DFT results

WC gives ScPtCu (I4mm) a density of states within about 0.2 eV of the Fermi level of 0.530 states/eV per atom and a mean Fermi velocity of 4.344 10⁵ m/s.
MACE-MPA-0 (machine-learned potential) gives Zn substituting for Au in RhPt₆Au intermetallic (P4/mmm) (1 in every 4 substituted) a substitution energy of -1.57 eV.
r2SCAN predicts that neutral Y on the Zn site in YHf₂Zn₆ intermetallic (P6/mmm) (27-atom supercell, elemental reference states) has a defect formation energy of 2.62 eV.
GAM predicts that Ag₂Au₂AsF (Fdd2) (remark: doubtful: it includes the strain energy of another functional's geometry) has an energy of formation of -0.11 eV/atom.
r2SCAN gives the (010) surface of scandium silver fluoride (ScAgF₄) (P2₁/c) (10.3 Å slab) a computed smallest direct gap of 2.851 eV.
PBEsol predicts that titanium tungsten oxide (Ti₇WO₁₆) (P1) has a largest spin moment on one atom of 0.555 μB.
r2SCAN predicts that S substituting for Se (site 4 of 6) in copper gallium aluminum selenide (Cu₃GaAl₂Se₆) (C2) (1 in every 12 substituted) has a lattice constant a of 7.886 Å, a lattice constant b of 11.01 Å, a lattice constant c of 12.46 Å, a mean distance from the doped site to its 4 nearest neighbours of 2.294 Å and a change in volume per atom of -1.326 %.
PBEsol gives V₆Mo₂Mn intermetallic (C2/m) a computed band gap of 0.00 eV.
LDA predicts that B1 strontium selenide has a mean electronic relative permittivity of 5.553, a long-wavelength refractive index (mean over directions) of 2.357 and a birefringence (extraordinary less ordinary index) of 0.000. As measured, it has an electronic permittivity of 4.9 (rock-salt) and a refractive index of 2.22 (at 589 nm).
r2SCAN predicts that the (0001) surface of Ni₂Sn₃ intermetallic (R-3c) (10.9 Å slab) has a surface energy of 1.45 J/m2.
HISS predicts that the (11-20) surface of Ca₂H₃Br (P-3m1) (11.6 Å slab) has a computed band gap of 3.19 eV.
r2SCAN predicts that a neutral Ti self-interstitial in titanium molybdenum carbide (Ti₇MoC₄) (R3m) (calculated in a cell of 24 atoms) has a density of states within about 0.4 eV of the Fermi level of 0.578 states/eV per atom.
PBEsol gives Ca substituting for Sn in Ruddlesden-Popper barium orthostannate (1 in every 5 substituted) a net spin moment of the cell of 1.987 μB and a largest spin moment on one atom of 0.357 μB.
LDA predicts that Ba substituting for Nb in Ca2Nb2O7 (Fd-3m) (1 in 8) has a net spin moment of the cell of 3 μB and a largest spin moment on one atom of 0.423 μB.
TASK gives the (11-20) surface of Li₂Ba₂SbBi (P-6m2) (9.8 Å slab) a computed smallest direct gap of 1.895 eV.
r2SCAN predicts that neutral interstitial O in Mn₅PtNi₆ intermetallic (Pmmm) (24-atom supercell, elemental reference states) (remark: doubtful: it relaxed to a cell whose proportions differ from the given one's by over 8%) has a defect formation energy of -0.68 eV.
HISS gives Ta substituting for Cr in potassium lithium chromium oxide (KLiCrO₄) (I-4) (1 in every 4 substituted) (remark: doubtful: the cell's symmetry or starting geometry may have kept it from a lower structure) a computed widest gap near the Fermi level of 4.197 eV, a computed gap between filled and empty levels of 0.000 eV and a largest spin moment on one atom of 0.266 μB.
r2SCAN gives Tl5HgNb2S8 (I-4m2) (far pair) a computed widest gap near the Fermi level of 1.046 eV and a computed gap between filled and empty levels of 1.046 eV.
SG4 gives the (100) surface of LaAgGa₂Al intermetallic (I-4m2) (6.4 Å slab) a surface energy of 1.40 J/m2.
PBEsol gives a neutral vacancy on the Fe sublattice (site 4 of 4) in Sc₃TiFe₈ intermetallic (R3m) (36-atom supercell, elemental reference states) (remark: doubtful) a defect formation energy of 2.63 eV.
optPBE-vdW predicts that the (100) surface of magnesium manganese selenide (Mg₂MnSe₃) (Imm2) (6.3 Å slab) (remark: not the ground state) has an electron affinity of 4.47 eV.
r2SCAN gives the (101) surface of CaPd4Sn2 (I4/mcm) (5.8 Å film) a mean distance to the nearest neighbour of 2.692 Å, a distance between the film's outermost nuclei of 5.150 Å and a shortest distance between two atoms of 2.632 Å.
PBEsol gives neutral Ir on the Zn site (next to 4 Ir and 6 Zn) in SrIr₄Zn₈ intermetallic (C2/m) (calculated in a cell of 26 atoms) a density of states within about 0.4 eV of the Fermi level of 0.481 states/eV per atom.
SCAN+rVV10 gives Cs₂CdGeS₃O (P1) (remark: doubtful: it includes the strain energy of another functional's geometry) an energy of formation of -1.22 eV/atom.
AM05 predicts that Ca substituting for Ba (16-fold site) in Ba₅Al₆ intermetallic (P-6m2) (1 in every 15 substituted) has a density of states within about 0.4 eV of the Fermi level of 0.690 states/eV per atom.
HSE06 gives a (001)-oriented film of nickel zinc oxide (Ni₄ZnO₅) (parent-cubic {110} orientation, with a thickness of about 7 Å) (remark: not the ground state; doubtful) an electron affinity of 3.27 eV.
r2SCAN-L gives ordered Sc₂Sn₀.₇₅Ge₀.₂₅Se (R-3m) a density of states within about 0.4 eV of the Fermi level of 0.385 states/eV per atom.
LDA predicts that Hg substituting for In (site 1 of 2) in monoclinic indium vanadate (C2/m) (1 in every 4 substituted) (remark: doubtful: it includes the strain energy of another functional's geometry) has a substitution energy of 4.76 eV.
r2SCAN predicts that the (111) surface of nickel nitride (Ni₈N) (Fm-3m) (16.4 Å slab) has a surface energy of 2.11 J/m2.
HISS predicts that V substituting for Hf in HfNb3WC5 (R3m) (1 in 4) (remark: doubtful: the cells may differ in a second way, such as a distortion that only some of them made, so their differences needn't come from the stated change) has a density of states within about 0.4 eV of the Fermi level of 0.268 states/eV per atom.
r2SCAN gives the (001) surface of CrAl₂ intermetallic (I4₁/amd) (5.8 Å slab) a work function of 4.51 eV.
HSE06 gives neutral interstitial H in lanthanum platinum silicide (La₂PtSi₂) (C2/m) (calculated in a cell of 30 atoms) (remark: doubtful: the average over energy may be far from the value at the Fermi level itself, and can even change the other way) a density of states within about 0.4 eV of the Fermi level of 0.415 states/eV per atom.